DFT results

Tb2BiO2 [I4/mmm], -1.5% biaxial strain in the (100) plane
functional: GGA-PBE
lattice constant c: 13.45 Å
volumetric mass density: 9.002 g/cc
mean NN distance: 2.506 Å
d<sub>min</sub>(O–first shell): 2.241 Å
longest center-to-vertex distance in the O coordination polyhedron: 2.264 Å
(100) out-of-plane strain: 1.116 %
observed: unstrained Tb2BiO2 (I4/mmm): c = 13.326 Å (pristine, no excess oxygen)

monoclinic MnCl<sub>2</sub> [#12], -2.4% isotropic strain within the (001) plane
functional: DFT-LDA
largest atomic spin magnetic moment: 4.440 μB

hexagonal GeSb2Te4 [R-3m]
functional: PET-OMAD-S (machine-learned potential)
remark: doubtful: it includes the strain energy of another functional's geometry
relative energy vs. the R3m polymorph: 88.63 meV atom⁻¹

cubic AlRu [#221], at the lattice parameters of HfRu
functional: PW91
elastic modulus C<sub>44</sub>: 46.94 GPa
ν<sub>H</sub>: 0.193
polycrystalline P-wave velocity: 4.340 km/s
polycrystalline shear wave velocity: 2.678 km/s
Debye temperature derived from elastic moduli: 341.5 K

trigonal CoCu<sub>2</sub> [#164], P = 4 GPa
functional: WC
calculated energy gap: 0.00 eV

B1 InN
functional: GGA-PBE
remark: doubtful: so small a gap may close between the k-points
calculated energy gap: 0.04 eV
observed: InN (P63mc): band gap = 0.7 eV (approximate)

Ca3SiS [P3m1]
functional: GGA-PBEsol
remark: doubtful: the cell is unstable against strain in DFT
elastic modulus C<sub>11</sub>: 37.02 GPa
elastic modulus C<sub>12</sub>: 54.74 GPa
elastic modulus C<sub>13</sub>: 5.94 GPa
elastic modulus C<sub>33</sub>: 24.46 GPa
elastic modulus C<sub>44</sub>: -45.83 GPa

monoclinic Co<sub>3</sub>Ni<sub>2</sub>Si<sub>10</sub> [#12], under uniaxial strain of +1.5% in the [010] direction
functional: MACE-MPA-0 (machine-learned potential)
volume: 13.2 A^3/atom

ordered W<sub>0.5</sub>Mo<sub>0.5</sub>S<sub>1.5</sub>Te<sub>0.5</sub>, two-dimensional (2D) nanosheet
functional: WC
calculated energy gap: 1.45 eV

tetragonal TiCoAgAl [#99]
functional: SCAN
E<sub>form</sub>: -0.32 eV atom⁻¹

trigonal C<sub>2</sub>Si [#156]
functional: GGA-PBE
volume: 9.0 A^3/atom

2H-CuAlO<sub>2</sub>
functional: MACE-MPA-0 (machine-learned potential)
shear modulus (VRH average): 73.93 GPa
modulus of elasticity (Hill average): 193.4 GPa
elastic modulus C<sub>11</sub>: 277.9 GPa
elastic modulus C<sub>12</sub>: 86.51 GPa
elastic modulus C<sub>13</sub>: 85.54 GPa
elastic modulus C<sub>33</sub>: 484.6 GPa

Ga4AlN2Sb3 [R3m]
functional: r²SCAN
DOS within ~0.2 eV of E<sub>F</sub>: 0.263 states/eV per atom

In2NAs [P-4m2]
functional: PET-OMAD-S (machine-learned potential)
remark: without LO-TO splitting
highest-frequency Γ mode without LO–TO splitting: 411 1/cm

orthorhombic Fe<sub>2</sub>Co<sub>2</sub>PtNi [#38], -1% isotropic strain within the (001) plane
functional: MACE-MPA-0 (machine-learned potential)
E<sub>strained</sub> − E<sub>unstrained</sub>: 0.658 meV atom⁻¹
direction-averaged in-plane stress σ<sub>ip</sub> (positive for tension): -0.820 GPa

hexagonal ReSTe [#186]
functional: vdW-DF
E<sub>form</sub>: 0.01 eV atom⁻¹

orthorhombic LiLaSnP<sub>2</sub> [#47]
functional: GGA-PBEsol
remark: doubtful: it includes the strain energy of another functional's geometry
E<sub>form</sub>: -0.79 eV atom⁻¹

AlBNP [P-6m2], -2.4% biaxial strain in the (0001) plane
functional: PBE+D3(BJ)
wavenumber of the lowest-lying optical phonon at the Brillouin zone centre (negative if imaginary): 51.12 1/cm

tetragonal MoSiAs [#129], at the lattice parameters of NbSiAs
functional: MACE-MPA-0 (machine-learned potential)
remark: without LO-TO splitting
highest-frequency Γ mode without LO–TO splitting: 295 1/cm

tetragonal BaSrIrO<sub>4</sub> [#107], under uniaxial strain of -1.5% in the [100] direction
functional: MACE-MPA-0 (machine-learned potential)
volume: 15.0 A^3/atom

trigonal Al<sub>3</sub>NPAs [#156], under uniaxial strain of +2.4% in the [0001] direction
functional: GGA-PBEsol
E<sub>strained</sub> − E<sub>unstrained</sub>: 4.608 meV atom⁻¹
uniaxial stress (tension positive): 3.725 GPa

BaPbSn2F8, sheet, +3% biaxial strain in its plane
functional: HSE
electron affinity (EA): 1.37 eV

Ba2InNbO6 [P4/mmm], -1% biaxial strain in the (001) plane
functional: GGA-PBE
E<sub>strained</sub> − E<sub>unstrained</sub>: 3.045 meV atom⁻¹
direction-averaged in-plane stress σ<sub>ip</sub> (positive for tension): -3.074 GPa

LaNdO3 [P3m1], +0.5% biaxial strain in the (0001) plane
functional: GGA-PBE
net magnetization: 0.60 μB per atom